DFT results

Compound, System, Functional, Remark, Electric quadrupole coupling constant C_Q of the O-17 nucleus [MHz], EFG tensor asymmetry
"InGaZnO4 (amorphous, low density, 5.24 g/cm³)", "O atom (bonded to 1 Ga and 2 Zn; 3.99 Å from the defect) at interstitial H (charge +1; as a hydroxyl; nearest metals Ga at 2.4 Å, Zn at 2.7 Å, Zn at 2.9 Å, Zn at 2.9 Å and Ga at 3.1 Å)", r2SCAN, "such values missed their lab check; a learned potential made the glass; the sign means little, as η is near 1", 4.30, 0.96